First-principles data

Task: estimate the ωB97M-V//PBE0-D3(BJ) result for the gas-phase reaction WO(OiPr)4 → WO(OH)(OiPr)3 + propene (remark: not checked against measurements).
Answer: activation enthalpy at 298 K (one step) 218.0 kJ/mol, Gibbs energy of activation at 298 K and 1 bar (one step) 217 kJ/mol, Gibbs energy of activation at 500 K and 1 bar (one step) 217 kJ/mol and Gibbs energy of activation at 700 K and 1 bar (one step) 216 kJ/mol

Q: What does PBE0-D3(BJ)//ωB97X-D3(BJ) give for MoO2Cl2 + HI → MoO2ClI + HCl (gas-phase protonolysis) (remark: the same calculation in ωB97M-V missed its lab check on activation energies)?
A: The activation enthalpy at 298 K (from separated reactants, singlet path) is 44.9 kJ/mol.

Task: estimate the ωB97M-V//ωB97X-D3(BJ) result for the vapor-phase conversion of NbF5 to Nb(CH3CH(CH3)O)F4 by protonolysis with CH3CH(CH3)OH (byproduct HF) (remark: this method missed its lab check on activation energies; the saddle lies below the separated products).
Answer: activation enthalpy at 298 K (from separated reactants, singlet path) -11.0 kJ/mol

Task: estimate the PBE0-D3(BJ) result for the gas-phase reaction SiH(NMe2)3 + NH3 → SiH(NH2)(NMe2)2 + HNMe2 (remark: not checked against measurements; the barrier from the reactants' complex may be much higher).
Answer: activation enthalpy at 298 K (one step, from separated reactants) 95.5 kJ/mol and activation entropy at 298 K and 1 bar (one step, from separated reactants) -170 J/(mol K)

Task: estimate the PW6B95-D3(BJ)//ωB97X-D3(BJ) result for the gas-phase reaction Al(CH3CH(CH3)O)(CH3)2 + HOSiH2OSiH2OH → Al(OSiH2OSiH2OH)(CH3CH(CH3)O)(CH3) + CH4 (second reactant: a molecular model of a pair of neighbouring silanols; surface modeled: silica) (remark: not checked against measurements; a proton relay through the neighboring OH wasn't searched, and can be far lower).
Answer: activation enthalpy at 298 K (from separated reactants, singlet path) -57.6 kJ/mol

Q: What does PW6B95-D3(BJ)//ωB97X-D3(BJ) give for the gas-phase reaction Hf(N(CH3)2)3Cp + cyclo[NHSiH2NHSiH2] → Hf(cyclo[NSiH2NHSiH2])(N(CH3)2)2Cp + HN(CH3)2 (second reactant: a molecular model of a silazane ring of two Si; surface modeled: silicon nitride) (remark: not checked against measurements; a structure keeps a stray imaginary mode)?
A: The activation enthalpy at 298 K (from separated reactants, singlet path) is 6.0 kJ/mol.

Q: What does ωB97M-V//ωB97X-D3(BJ) give for the gas-phase abstraction Ru(cymene)(chd) + H → Ru(cyclo[C(C(CH3)2)CHCHC(CH3)CHCH])(chd) + H2 (chd: 1,3-cyclohexadiene, cymene: p-cymene) (remark: this method missed its lab check on activation energies)?
A: The activation enthalpy at 298 K (from separated reactants, doublet path) is 16.8 kJ/mol.

Task: estimate the CCSD(T)//ωB97X-D3(BJ) result for the gas-phase ligand exchange GeCl4 + SiH2Cl2 → GeHCl3 + SiHCl3 (remark: not checked against measurements; its basis overbinds saddles with such heavy atoms, so the barrier is probably too low).
Answer: activation enthalpy at 298 K (from separated reactants, singlet path) 174.3 kJ/mol